GGA-PBEsol predicts that fluorite-type tin(IV) oxide has an energy relative to the Fd-3m structure of 0.69 meV/atom, a density of states within about 0.2 eV of the Fermi level of 0.180 states/eV per atom and a mean Fermi velocity of 1.514 10⁵ m/s. GGA-PBEsol gives cubic sodium metatantalate an energy relative to the Fd-3m structure of -80.26 meV/atom. r2SCAN+D3(BJ) predicts that hafnium(IV) sulfide (P6₃/mmc, no. 194) has an energy relative to the Fd-3m structure of 236.6 meV/atom. rigid-ion Morse (force field) predicts that alpha-quartz SiO2 (P3221) has an energy relative to the Fd-3m structure of -74.01 meV/atom.